Computed values

r2SCAN+rVV10 run on clean silicon (001) surface with a 2×1 reconstruction, reaction Ge2H6(g) → Ge2H5* + H* (dissociative adsorption; Ge2H5 goes to the Ge atom and H to the Si atom) at the two atoms of one dimer (bare Si and bare Ge), cell cross-section 2.36 nm² parallel to the surface (remark: not checked against measurements) finished: adsorption energy before reaction (negative if bound) = -0.77 eV, reaction energy (from the separated reactants to the product) = -2.47 eV
r2SCAN+rVV10 run on H-covered GaN(0001)-(2×2) surface with N adatoms, reaction In(CH3)3(g) + H* → In(CH3)2* + CH4(g) (exchange with a surface group; the molecule's C atom bonds to the surface group's H atom, and the rest of the molecule stays on the surface) at a surface N adatom, cell cross-section 1.05 nm² parallel to the surface (remark: not checked against measurements) finished: adsorption energy before reaction (negative if bound) = -0.93 eV, reaction energy (from the separated reactants to the separated products) = -0.85 eV, reaction energy (from the separated reactants to the adsorbed products, before desorption) = -1.12 eV, desorption energy of the gaseous product = 0.27 eV
HSE06-D3(BJ)//r2SCAN+rVV10 run on clean Ge(111)-(2×2) with adatoms, reaction SiH2Cl2(g) → SiH2Cl* + Cl* (dissociative adsorption; SiH2Cl goes to the Ge rest atom and Cl to the Ge adatom) at an adatom and the nearest rest atom (bare Ge and bare Ge), cell cross-section 1.66 nm² parallel to the surface (remark: not checked against measurements) finished: adsorption energy before reaction (negative if bound) = -0.56 eV, reaction energy (from the separated reactants to the product) = -1.28 eV
RPBE//r2SCAN+rVV10 run on otherwise H-covered Si(001)-2×1, reaction SiHCl3(g) → SiCl3* + H* (dissociative adsorption) at neighbouring atoms of two dimers in one row (bare Si and bare Si), 2.36 nm² cell (remark: not checked against measurements) finished: adsorption energy before reaction (negative if bound) = 0.19 eV, reaction energy (from the separated reactants to the product) = -1.86 eV
ωB97M-V//r2SCAN+rVV10 with a CCSD(T) cluster correction run on amorphous SiO₂ with an OH coverage of 4.1 nm⁻², etch step (*O)2SiF2 + H2O(g) → (*O)SiF2(OH) + *OH (H2O breaking the Si-O back bond; once the site has reacted with 1 HF), bonded neighbors of one Si in the initial state: F (1.57 Å), F (1.58 Å), O (1.59 Å), O (1.61 Å), lateral cell area 1.45 nm² (remark: not checked against measurements; one patch of a glass that a learned potential made; one site of one small amorphous model; the surface is metastable, as it has a lower form) finished: adsorption energy before reaction (negative if bound) = -0.67 eV, reaction energy (from the separated reactants to the product) = -0.09 eV
ωB97M-V//r2SCAN+rVV10 run on hydroxylated α-Al₂O₃ substrate, (0001) face, bridging OH site density 15.3 nm⁻², reaction O-H* + Zr(NEtMe)4 → O-Zr(NEtMe)3* + HNEtMe (first ligand exchange), cell cross-section 1.37 nm² parallel to the surface (remark: not checked against measurements) finished: adsorption energy before reaction (negative if bound) = -1.40 eV, reaction energy (from the separated reactants to the separated products, at the best site found) = -2.40 eV, reaction energy (from the separated reactants to the adsorbed products, before desorption) = -0.94 eV
HSE06-D3(BJ)//r2SCAN+rVV10 run on β-Si₃N₄(0001) bearing 6.0 NH₂ groups and 6.0 NH groups per nm², reaction N-GaMe2* + NH3 → N-GaMe(NH2)* + CH4 (co-reactant's ligand exchange; following N-H* + GaMe3 → N-GaMe2* + CH4; the grafted Ga is bonded to one N and one NH2 of the surface), cell cross-section 1.50 nm² parallel to the surface (remark: not checked against measurements) finished: adsorption energy before reaction (negative if bound) = -0.45 eV, reaction energy (from the separated reactants to the separated products) = -0.56 eV, reaction energy (from the separated reactants to the separated products, at the best site found) = -0.85 eV, reaction energy (from the separated reactants to the adsorbed products, before desorption) = -0.74 eV, desorption energy of the gaseous product = 0.18 eV
HSE06-D3(BJ)//r2SCAN+rVV10 run on bare monoclinic HfO2(-111), ligand transfer O* + COF2 → O-COF* + F*, which hands F to a top Hf atom (originally bonded to 6 O), 1.31 nm² cell (remark: not checked against measurements) finished: adsorption energy before reaction (negative if bound) = -0.70 eV, reaction energy (from the separated reactants to the product) = -3.00 eV
HSE06-D3(BJ)//r2SCAN+rVV10 run on CuCl₂ (001), ligand transfer Cl* + HCOOH → HCOO* + HCl, which hands HCOO to a top Cu atom (originally bonded to 4 Cl), simulation cell with a 1.67 nm² cross-section parallel to the surface (remark: not checked against measurements; a lower magnetic state may exist) finished: adsorption energy before reaction (negative if bound) = -0.23 eV, reaction energy (from the separated reactants to the separated products) = 0.83 eV, reaction energy (from the separated reactants to the adsorbed products, before desorption) = 0.60 eV, desorption energy of the gaseous product = 0.24 eV